Simulation summary

crystal	symmetry	case	functional	remark	result
ScZrMn$_4$	F$\bar{4}$3m	-	HSE06	doubtful; without LO-TO splitting	highest phonon wavenumber at q = 0 (without LO–TO splitting) 315 1/cm
Hf$_2$S	P6$_3$/mmc	+1.2% strain applied along the [11$\bar{2}$0] axis	PBEsol	-	lowest q = 0 optical phonon frequency ν$_{opt}$ (minus sign if imaginary) 74.71 1/cm
In$_5$AlP$_4$Sb$_2$	P3m1	+0.75% strain applied along the [1$\bar{1}$00] axis	SevenNet-l3i5 (machine-learned potential)	-	lowest q = 0 optical phonon frequency ν$_{opt}$ (minus sign if imaginary) 21.41 1/cm
AgCuIn$_2$S$_2$Te$_2$	C2	-	PBEsol	-	bulk modulus K 56 GPa
Sc$_2$Zn$_3$Ge	R$\bar{3}$m	-	r2SCAN+SOC	-	cell volume per atom 16.7 Å3/atom
GaVO$_4$	Cmcm	keeping the AlVO$_4$ lattice	r2SCAN	-	average nearest-neighbor distance 1.738 Å; average distance from the Ga site to its 6 nearest neighbors 1.953 Å
Ir$_3$PtAl$_4$	P4/mmm	-	HSE06	-	theoretical energy band gap 0.00 eV
La2CaSnO6	R-3	-	r2SCAN	-	ΔH$_f$ -3.14 eV per atom
Mg3Y6Al2In	Immm	-	PET-OMat-S (machine-learned potential)	-	cell volume per atom 25.5 Å3/atom
CsRbSbF$_5$	Amm2	-	HSE06	-	theoretical energy band gap 6.11 eV
MoSi2C3	P3m1	-	OFR2	-	DOS near E$_F$ (about ±0.2 eV) 0.239 states/eV per atom
CsBaF3	R3c	-	r2SCAN	without LO-TO splitting	highest phonon wavenumber at q = 0 (without LO–TO splitting) 377 1/cm
MgAl$_2$O$_4$	Cmcm	-0.5% strain applied along the [001] axis	r2SCAN	-	longest Mg–neighbour distance in the first coordination sphere 2.196 Å; average strain perpendicular to the loading direction 0.106 %
LiZrRuBi	F$\bar{4}$3m	-	SevenNet-0+D3(BJ) (machine-learned potential)	-	ΔH$_f$ -0.31 eV per atom
BaAl$_4$	I4/mmm	-	PBEsol	-	cell volume per atom 22.9 Å3/atom
Te$_4$Sb$_3$AsCl$_4$	Cm	-	rVV10	without LO-TO splitting	highest phonon wavenumber at q = 0 (without LO–TO splitting) 197 1/cm